| Crystal | Space group | System | Theory | Remark | Result |
|---|---|---|---|---|---|
| L12 Pd$_3$V | - | -1% biaxial strain in the (001) plane | MEAM (force field) | - | strain energy 1.763 meV/atom; half-trace of the in-plane stress tensor (compression negative) -2.001 GPa |
| face-centered cubic Ag | - | +1.5% biaxial strain in the (111) plane | DFT (r2SCAN) | doubtful: the k-mesh, or the interpolation on it, may be too coarse | strain energy 3.564 meV/atom; half-trace of the in-plane stress tensor (compression negative) 2.347 GPa |
| ScNaAs$_2$O$_7$ | C2 | +2% biaxial strain in the (001) plane, other dimensions held | PET-OMAD-S (machine-learned potential) | - | strain energy 6.363 meV/atom; half-trace of the in-plane stress tensor (compression negative) 3.644 GPa |
| RhAuO$_2$ | R$\bar{3}$m | +3.6% shear strain between [1-100] and [0001] | SevenNet-l3i5 (machine-learned potential) | - | strain energy 1.682 meV/atom; shear stress σ$_s$ 1.135 GPa |
| LiRbGeF$_6$ | P312 | +3% biaxial strain in the (11-20) plane, other dimensions held | SevenNet-l3i5 (machine-learned potential) | - | strain energy 5.396 meV/atom; half-trace of the in-plane stress tensor (compression negative) 1.642 GPa |
| Cu$_3$CaO$_4$ | Cmmm | -1.5% uniaxial strain along [010] | DFT (PBEsol) | doubtful | strain energy 2.313 meV/atom; longitudinal stress in uniaxial tension (+) or compression (−) -4.093 GPa |
| ordered Ba$_{0.75}$Sr$_{0.25}$Mg | P4/mmm | +3% uniaxial strain along [001] | DFT (LDA) | doubtful | strain energy 1.310 meV/atom |
| Cu$_7$Ni$_5$ | P3m1 | +1.2% biaxial strain in the (0001) plane | MEAM (force field) | - | strain energy 3.277 meV/atom; half-trace of the in-plane stress tensor (compression negative) 3.697 GPa |
| Be$_4$Cd$_2$Se$_3$Te$_3$ | P3m1 | +2.4% biaxial strain in the (0001) plane, other dimensions held | GAM | - | strain energy 7.873 meV/atom; half-trace of the in-plane stress tensor (compression negative) 2.210 GPa |
| ordered TlBr$_{0.8}$I$_{0.2}$ | C2/m | +3% biaxial strain in the (001) plane, other dimensions held | DFT (PBEsol) | - | strain energy 8.573 meV/atom; half-trace of the in-plane stress tensor (compression negative) 1.195 GPa |
| Ba2Bi2O5 | P21/c | +0.75% uniaxial strain along [010] | SevenNet-0+D3(BJ) (machine-learned potential) | - | strain energy 0.196 meV/atom; longitudinal stress in uniaxial tension (+) or compression (−) 0.476 GPa |
| Pd$_2$ZrMg | Cmmm | +4.5% biaxial strain in the (100) plane, other dimensions held | PET-OMAD-S (machine-learned potential) | doubtful: it relaxed to a cell whose proportions differ from the given one's by over 8% | strain energy 44.65 meV/atom; half-trace of the in-plane stress tensor (compression negative) 8.604 GPa |